Simulation summary

## amorphous SiO2 with 4.1 OH per nm², Si atom (in Cl2HSi; bonded to H and 2 Cl, and to O of the surface) of the adsorbed product of the step O-H* + SiHCl3 → O-SiHCl2* + HCl, coverage 0.69 per nm²
PBEsol ΔSCF on r2SCAN+rVV10 geometries results
remark: its lab check passed, but had no case like this; one small patch, and a learned potential made the glass; the surface is metastable, as it has a lower form; the product may have lower forms
Si 2p3/2 binding energy (referenced to the vacuum level of the adsorbate-free surface, calibrated to one measured line): 108.85 eV
Si 2p3/2 binding energy shift relative to the substrate peak: 0.26 eV

## Si(100)-(2×1):H with H–Si–Si–H dimers, surface Si atom (bonded to H and 2 Si, and to C of the adsorbate; 0.1 Å above the adsorbate-free surface's top heavy atom) beside reacted COS (inserted into a surface Si-Si bond), adsorbed at an areal density of 0.85/nm²
PBEsol ΔSCF on r2SCAN+rVV10 geometries results
remark: its lab check passed, but had no case like this; other products may be lower
Si 2p3/2 binding energy (referenced to the vacuum level of the adsorbate-free surface, calibrated to one measured line): 104.39 eV
Si 2p3/2 binding energy shift relative to the substrate peak: 0.40 eV

## (2×2)-O_fcc/Ir(111) at θ_O = 0.25, Si atom (bonded to O and 3 C) of intact adsorbed SiMe3(OMe), adsorbed at an areal density of 0.98/nm²
PBEsol ΔSCF on r2SCAN+rVV10 geometries results
remark: its lab check passed, but had no case like this; a bond of the surface opens
Si 2p3/2 binding energy (referenced to the Fermi level, calibrated to one measured line): 100.52 eV

## bare NiSi(010), in the setting Pnma, whose b is the shortest axis, Si atom (bonded to 3 H and N) of intact adsorbed trisilylamine, coverage 0.89 per nm²
PBEsol ΔSCF on r2SCAN+rVV10 geometries results
remark: its lab check passed, but had no case like this; the thin slab distorts; the surface is metastable, as it has a lower form; partly dissociated, with a bond stretched by over 18%; at best metastable, as a reacted form is lower
Si 2p3/2 binding energy (referenced to the Fermi level, calibrated to one measured line): 101.25 eV
Si 2p3/2 binding energy shift relative to the substrate peak: 1.48 eV

## NH2/NH-terminated a-Si3N4 (4.3 NH2 nm⁻², 4.3 NH nm⁻²), surface Si atom (bonded to 4 N; 3.6 Å below the adsorbate-free surface's top heavy atom) beside intact adsorbed Hf(NMe2)4, adsorbed at an areal density of 0.86/nm²
PBEsol ΔSCF on r2SCAN+rVV10 geometries results
remark: its lab check passed, but had no case like this; one small patch, and a learned potential made the glass; the surface is metastable, as it has a lower form; a bond of the surface opens
Si 2p3/2 binding energy (referenced to the vacuum level of the adsorbate-free surface, calibrated to one measured line): 105.20 eV
Si 2p3/2 binding energy shift relative to the substrate peak: 0.09 eV

## adsorbate-free W (110) facet, Si atom (in Cl2HSi; bonded to H and 2 Cl, and to 4 W of the surface) of reacted SiHCl3 (split into Cl2HSi (on W) and Cl (on W)), adsorbed at an areal density of 0.88/nm²
PBEsol ΔSCF on r2SCAN+rVV10 geometries results
remark: its lab check passed, but had no case like this; other products may be lower
Si 2p3/2 binding energy (referenced to the Fermi level, calibrated to one measured line): 100.61 eV

## bare CoSi2(111), ending in a Si-Co-Si trilayer, surface Si atom (bonded to 3 Co and 2 Si, and to Al of the adsorbate; level with the adsorbate-free surface's top heavy atom; one of 3 alike) beside reacted AlHMe2 (split into CH3Al (on Co and Si), H (on Co and Si) and CH3 (on Si)), coverage 0.91 per nm²
RPBE ΔSCF on r2SCAN+rVV10 geometries results
remark: its lab check passed, but had no case like this; other products may be lower
Si 2p3/2 binding energy (referenced to the Fermi level, calibrated to one measured line): 98.85 eV
Si 2p3/2 binding energy shift relative to the substrate peak: -0.65 eV

## gaseous (hexafluoroacetylacetonato)(vinyltrimethylsilane)copper (Cu(hfac)(vtms)), Si atom (bonded to 4 C), isolated molecule
HSE06 ΔSCF on r2SCAN+rVV10 geometries results
remark: its lab check passed, but lacked some of these elements
EB(Si 2p3/2) (E_vac = 0, calibrated to one experimental line): 106.02 eV
ΔBE(Si 2p3/2) vs. gas-phase SiH4 (reference Si bonded to 4 H): -1.08 eV

## surface-hydroxylated m-HfO2(-111) (2.3 OH_t and 2.3 OH_br per nm²), Si atom (bonded to N and 3 C) of intact adsorbed trimethyl(pyrrolidino)silane, adsorbed at an areal density of 0.76/nm²
HSE06 ΔSCF on r2SCAN+rVV10 geometries results
remark: its lab check passed, but had no case like this
Si 2p3/2 binding energy (referenced to the vacuum level of the adsorbate-free surface, calibrated to one measured line): 105.95 eV

## pristine C54 TiSi2(001), surface Si atom (bonded to 2 Si and 3 Ti, and to Pt of the adsorbate; 0.2 Å above the adsorbate-free surface's top heavy atom; one of 2 alike) beside intact adsorbed Pt(MeCp)Me3, adsorbed at an areal density of 0.64/nm²
RPBE ΔSCF on r2SCAN+rVV10 geometries results
remark: its lab check passed, but had no case like this; the thin slab distorts; the surface is metastable, as it has a lower form; partly dissociated, with a bond stretched by over 18%; at best metastable, as a reacted form is lower
Si 2p3/2 binding energy (referenced to the Fermi level, calibrated to one measured line): 99.30 eV
Si 2p3/2 binding energy shift relative to the substrate peak: 0.22 eV

## clean α-Al2O3(0001), Si atom (in H8NSi3; bonded to 2 H and N, and to 3 O of the surface) of reacted trisilylamine (split into H8NSi3 (on Al and O) and H (on Al)), adsorbed at an areal density of 0.73/nm²
HSE06 ΔSCF on r2SCAN+rVV10 geometries results
remark: its lab check passed, but had no case like this; other products may be lower
Si 2p3/2 binding energy (referenced to the vacuum level of the adsorbate-free surface, calibrated to one measured line): 106.29 eV

## Ru(0001) with a quarter monolayer of atomic oxygen adsorbed at hcp hollows in a (2×2) arrangement, Si atom (bonded to H and 3 C) of intact adsorbed SiHMe3, adsorbed at an areal density of 0.99/nm²
RPBE ΔSCF on r2SCAN+rVV10 geometries results
remark: its lab check passed, but had no case like this; at best metastable, as a reacted form is lower
Si 2p3/2 binding energy (referenced to the Fermi level, calibrated to one measured line): 100.34 eV